First-principles data

| formula | space group | theory | remark | formation energy referenced to the Pm-3 phases of W6PtAl and Nb6PtAl [meV atom⁻¹] |
|---|---|---|---|---|
| AlPtW4Nb2 | Pm | r2SCAN+rVV10 | doubtful: it includes the strain energy of another functional's geometry | 45.85 |
| AlPtWNb5 | Pmm2 | r2SCAN+rVV10 | doubtful: it includes the strain energy of another functional's geometry | 27.80 |